Computed values

HSE06 hybrid DFT predicts that substitutional Ca on the Ga site adjacent to a H interstitial (Ca_Ga–Hᵢ) in β-Ga₂O₃ (ground-state configuration in each charge state) (remark: not checked against measurements) has a change in formation energy at a hydrostatic volume change of -1.5% (charge 0) of 227 meV, a change in formation energy at a hydrostatic volume change of +1.5% (charge 0) of -224 meV, a change in formation energy at -2% biaxial strain in the (001) plane (charge 0) of 520 meV, a change in formation energy at +2% biaxial strain in the (001) plane (charge 0) of -507 meV, a change in formation energy at -1% strain under uniaxial stress along [100] (charge 0) of 82 meV and a change in formation energy at +1% strain under uniaxial stress along [100] (charge 0) of -79 meV.
HSE06 hybrid DFT predicts that substitutional Si on the Al site adjacent to substitutional Y on the Al site (Si_Al–Y_Al) in wurtzite AlN (ground-state configuration in each charge state) (remark: not checked against measurements) has a change in formation energy at a hydrostatic volume change of -1.5% (charge +1, Fermi level at the valence band top) of 180 meV, a change in formation energy at a hydrostatic volume change of +1.5% (charge +1, Fermi level at the valence band top) of -174 meV, a change in formation energy at -2% biaxial strain in the (001) plane (charge +1, Fermi level at the valence band top) of 280 meV, a change in formation energy at +2% biaxial strain in the (001) plane (charge +1, Fermi level at the valence band top) of -285 meV, a change in formation energy at -1% strain under uniaxial stress along [100] in the most favourable orientation (charge +1, Fermi level at the valence band top) of 33 meV and a change in formation energy at +1% strain under uniaxial stress along [100] in the most favourable orientation (charge +1, Fermi level at the valence band top) of -73 meV.
HSE06 hybrid DFT gives substitutional Sn on the Hf site adjacent to substitutional Y on the Hf site (Sn_Hf–Y_Hf) in m-HfO₂ (ground-state configuration in each charge state) (remark: the supercell may bias an open shell's anisotropy; not checked against measurements) a change in formation energy at a hydrostatic volume change of -1.5% (charge 0) of 169 meV, a change in formation energy at a hydrostatic volume change of +1.5% (charge 0) of -182 meV, a change in formation energy at -2% biaxial strain in the (001) plane (charge 0) of 154 meV, a change in formation energy at +2% biaxial strain in the (001) plane (charge 0) of -209 meV, a change in formation energy at -1% strain under uniaxial stress along [100] (charge 0) of 22 meV and a change in formation energy at +1% strain under uniaxial stress along [100] (charge 0) of -28 meV.
HSE06 hybrid DFT gives substitutional N on the O site adjacent to substitutional N on the O site (N_O–N_O) in cubic Y₂O₃ (Ia3̄) (ground-state configuration in each charge state) (remark: the supercell may bias an open shell's anisotropy; not checked against measurements) a change in formation energy at a hydrostatic volume change of -1.5% (charge +2, Fermi level at the valence band top) of 94 meV, a change in formation energy at a hydrostatic volume change of +1.5% (charge +2, Fermi level at the valence band top) of -97 meV, a change in formation energy at -2% biaxial strain in the (001) plane in the most favourable orientation (charge +2, Fermi level at the valence band top) of -41 meV, a change in formation energy at +2% biaxial strain in the (001) plane in the most favourable orientation (charge +2, Fermi level at the valence band top) of -163 meV, a change in formation energy at -1% strain under uniaxial stress along [110] in the most favourable orientation (charge +2, Fermi level at the valence band top) of -43 meV and a change in formation energy at +1% strain under uniaxial stress along [110] in the most favourable orientation (charge +2, Fermi level at the valence band top) of -40 meV.
HSE06 hybrid DFT gives substitutional F on the O site adjacent to a La-site vacancy (F_O–V_La) in rhombohedral AlLaO₃ (ground-state configuration in each charge state) (remark: rough, as the host's stress is far from linear; the supercell may bias an open shell's anisotropy; not checked against measurements) a change in formation energy at a hydrostatic volume change of -1.5% (charge 0) of -3 meV, a change in formation energy at a hydrostatic volume change of +1.5% (charge 0) of -5 meV, a change in formation energy at +2% biaxial strain in the (001) plane (charge 0) of -48 meV and a change in formation energy at -1% strain under uniaxial stress along [100] in the most favourable orientation (charge 0) of 13 meV.
HSE06 hybrid DFT predicts that Al on Zr's site next to Y on Hf's site in HfZrO4 (Pc) (an ordered alloy, in its lowest form at each charge) (remark: not checked against measurements) has a change in formation energy at a hydrostatic volume change of -1.5% (charge -2, Fermi level at the valence band top) of 94 meV, a change in formation energy at a hydrostatic volume change of +1.5% (charge -2, Fermi level at the valence band top) of -109 meV, a change in formation energy at +2% biaxial strain in the (001) plane (charge -2, Fermi level at the valence band top) of -212 meV and a change in formation energy at +1% strain under uniaxial stress along [100] (charge -2, Fermi level at the valence band top) of -16 meV.
HSE06 hybrid DFT predicts that Zr on Si's site next to interstitial O in alpha-quartz SiO2 (P3221) (in its lowest form at each charge) (remark: the supercell may bias an open shell's anisotropy; not checked against measurements) has a change in formation energy at a hydrostatic volume change of -1.5% (charge -1, Fermi level at the valence band top) of 102 meV, a change in formation energy at a hydrostatic volume change of +1.5% (charge -1, Fermi level at the valence band top) of -97 meV, a change in formation energy at -2% biaxial strain in the (001) plane (charge -1, Fermi level at the valence band top) of 262 meV, a change in formation energy at +2% biaxial strain in the (001) plane (charge -1, Fermi level at the valence band top) of -238 meV, a change in formation energy at -1% strain under uniaxial stress along [100] in the most favourable orientation (charge -1, Fermi level at the valence band top) of 14 meV and a change in formation energy at +1% strain under uniaxial stress along [100] in the most favourable orientation (charge -1, Fermi level at the valence band top) of -101 meV.
HSE06 hybrid DFT gives Ir on Ga's site in wurtzite GaN (P63mc) (in its lowest form at each charge) (remark: not checked against measurements) a change in formation energy at a hydrostatic volume change of -1.5% (charge +2, Fermi level at the valence band top) of 92 meV, a change in formation energy at a hydrostatic volume change of +1.5% (charge +2, Fermi level at the valence band top) of -89 meV, a change in formation energy at -2% biaxial strain in the (001) plane (charge +2, Fermi level at the valence band top) of 346 meV, a change in formation energy at +2% biaxial strain in the (001) plane (charge +2, Fermi level at the valence band top) of -69 meV, a change in formation energy at -1% strain under uniaxial stress along [100] in the most favourable orientation (charge +2, Fermi level at the valence band top) of 132 meV and a change in formation energy at +1% strain under uniaxial stress along [100] in the most favourable orientation (charge +2, Fermi level at the valence band top) of 14 meV.
HSE06 hybrid DFT predicts that substitutional C on the Al site adjacent to substitutional Cl on the O site (C_Al–Cl_O) in sapphire (Al₂O₃) (ground-state configuration in each charge state) (remark: the supercell may bias an open shell's anisotropy; not checked against measurements) has a change in formation energy at a hydrostatic volume change of -1.5% (charge +1, Fermi level at the valence band top) of 255 meV, a change in formation energy at a hydrostatic volume change of +1.5% (charge +1, Fermi level at the valence band top) of -260 meV, a change in formation energy at -2% biaxial strain in the (001) plane (charge +1, Fermi level at the valence band top) of 629 meV, a change in formation energy at +2% biaxial strain in the (001) plane (charge +1, Fermi level at the valence band top) of -479 meV, a change in formation energy at -1% strain under uniaxial stress along [100] in the most favourable orientation (charge +1, Fermi level at the valence band top) of 65 meV and a change in formation energy at +1% strain under uniaxial stress along [100] in the most favourable orientation (charge +1, Fermi level at the valence band top) of -124 meV.
HSE06 hybrid DFT gives an Al substitutional adjacent to a Se substitutional (Al_Si–Se_Si) in diamond cubic Si (Fd3̄m) (ground-state configuration in each charge state) a change in formation energy at a hydrostatic volume change of -1.5% (charge 0) of 78 meV, a change in formation energy at a hydrostatic volume change of +1.5% (charge 0) of -79 meV, a change in formation energy at -2% biaxial strain in the (001) plane in the most favourable orientation (charge 0) of 89 meV, a change in formation energy at +2% biaxial strain in the (001) plane in the most favourable orientation (charge 0) of -179 meV, a change in formation energy at -1% strain under uniaxial stress along [110] in the most favourable orientation (charge 0) of 9 meV and a change in formation energy at +1% strain under uniaxial stress along [110] in the most favourable orientation (charge 0) of -61 meV.
HSE06 hybrid DFT predicts that substitutional Be on the Si site adjacent to substitutional S on the C site (Be_Si–S_C) in 4H-SiC (P6₃mc) (ground-state configuration in each charge state) (remark: not checked against measurements) has a change in formation energy at a hydrostatic volume change of -1.5% (charge +1, Fermi level at the valence band top) of 154 meV, a change in formation energy at a hydrostatic volume change of +1.5% (charge +1, Fermi level at the valence band top) of -157 meV, a change in formation energy at -2% biaxial strain in the (001) plane (charge +1, Fermi level at the valence band top) of 372 meV, a change in formation energy at +2% biaxial strain in the (001) plane (charge +1, Fermi level at the valence band top) of -270 meV, a change in formation energy at -1% strain under uniaxial stress along [100] in the most favourable orientation (charge +1, Fermi level at the valence band top) of 106 meV and a change in formation energy at +1% strain under uniaxial stress along [100] in the most favourable orientation (charge +1, Fermi level at the valence band top) of -59 meV.
HSE06 hybrid DFT gives substitutional Al on the Si site adjacent to substitutional Al on the Si site (Al_Si–Al_Si) in beta-Si₃N₄ (ground-state configuration in each charge state) (remark: not checked against measurements) a change in formation energy at a hydrostatic volume change of -1.5% (charge 0) of 158 meV, a change in formation energy at a hydrostatic volume change of +1.5% (charge 0) of -165 meV, a change in formation energy at -2% biaxial strain in the (001) plane (charge 0) of 538 meV, a change in formation energy at +2% biaxial strain in the (001) plane (charge 0) of -669 meV, a change in formation energy at -1% strain under uniaxial stress along [100] in the most favourable orientation (charge 0) of 64 meV and a change in formation energy at +1% strain under uniaxial stress along [100] in the most favourable orientation (charge 0) of -118 meV.
HSE06 hybrid DFT predicts that substitutional Fe on the Hf site (Fe_Hf) in hafnon (HfSiO₄) (ground-state configuration in each charge state) (remark: the supercell may bias an open shell's anisotropy; not checked against measurements) has a change in formation energy at a hydrostatic volume change of -1.5% (charge -2, Fermi level at the valence band top) of 92 meV, a change in formation energy at a hydrostatic volume change of +1.5% (charge -2, Fermi level at the valence band top) of -110 meV, a change in formation energy at -2% biaxial strain in the (001) plane (charge -2, Fermi level at the valence band top) of 46 meV, a change in formation energy at +2% biaxial strain in the (001) plane (charge -2, Fermi level at the valence band top) of -172 meV, a change in formation energy at -1% strain under uniaxial stress along [100] in the most favourable orientation (charge -2, Fermi level at the valence band top) of 15 meV and a change in formation energy at +1% strain under uniaxial stress along [100] in the most favourable orientation (charge -2, Fermi level at the valence band top) of -34 meV.
HSE06 hybrid DFT predicts that Nb on Zr's site next to Sc on Zr's site in monoclinic ZrO2 (P21/c) (in its lowest form at each charge) (remark: the supercell may bias an open shell's anisotropy; not checked against measurements) has a change in formation energy at a hydrostatic volume change of -1.5% (charge -1, Fermi level at the valence band top) of -29 meV, a change in formation energy at a hydrostatic volume change of +1.5% (charge -1, Fermi level at the valence band top) of 50 meV, a change in formation energy at -2% biaxial strain in the (001) plane (charge -1, Fermi level at the valence band top) of 6 meV, a change in formation energy at +2% biaxial strain in the (001) plane (charge -1, Fermi level at the valence band top) of 29 meV, a change in formation energy at -1% strain under uniaxial stress along [100] (charge -1, Fermi level at the valence band top) of 23 meV and a change in formation energy at +1% strain under uniaxial stress along [100] (charge -1, Fermi level at the valence band top) of -20 meV.
HSE06 hybrid DFT predicts that S on the Zn site (S_Zn) in zinc-blende ZnS (ground-state configuration in each charge state) (remark: not checked against measurements) has a change in formation energy at a hydrostatic volume change of -1.5% (charge +1, Fermi level at the valence band top) of 113 meV, a change in formation energy at a hydrostatic volume change of +1.5% (charge +1, Fermi level at the valence band top) of -119 meV, a change in formation energy at -2% biaxial strain in the (001) plane in the most favourable orientation (charge +1, Fermi level at the valence band top) of 66 meV, a change in formation energy at +2% biaxial strain in the (001) plane in the most favourable orientation (charge +1, Fermi level at the valence band top) of -94 meV, a change in formation energy at -1% strain under uniaxial stress along [110] in the most favourable orientation (charge +1, Fermi level at the valence band top) of 7 meV and a change in formation energy at +1% strain under uniaxial stress along [110] in the most favourable orientation (charge +1, Fermi level at the valence band top) of -29 meV.
HSE06 hybrid DFT predicts that Be on B's site next to C on N's site in BN (F-43m) (in its lowest form at each charge) (remark: not checked against measurements) has a change in formation energy at a hydrostatic volume change of -1.5% (charge 0) of 187 meV, a change in formation energy at a hydrostatic volume change of +1.5% (charge 0) of -187 meV, a change in formation energy at -2% biaxial strain in the (001) plane in the most favourable orientation (charge 0) of 331 meV, a change in formation energy at +2% biaxial strain in the (001) plane in the most favourable orientation (charge 0) of -428 meV, a change in formation energy at -1% strain under uniaxial stress along [110] in the most favourable orientation (charge 0) of 54 meV and a change in formation energy at +1% strain under uniaxial stress along [110] in the most favourable orientation (charge 0) of -126 meV.
HSE06 hybrid DFT gives Be on In's site next to N on P's site in zinc-blende InP (F-43m) (in its lowest form at each charge) a change in formation energy at a hydrostatic volume change of -1.5% (charge +2, Fermi level at the valence band top) of 100 meV, a change in formation energy at a hydrostatic volume change of +1.5% (charge +2, Fermi level at the valence band top) of -112 meV, a change in formation energy at +2% biaxial strain in the (001) plane in the most favourable orientation (charge +2, Fermi level at the valence band top) of 23 meV, a change in formation energy at -1% strain under uniaxial stress along [110] in the most favourable orientation (charge +2, Fermi level at the valence band top) of 76 meV and a change in formation energy at +1% strain under uniaxial stress along [110] in the most favourable orientation (charge +2, Fermi level at the valence band top) of -3 meV.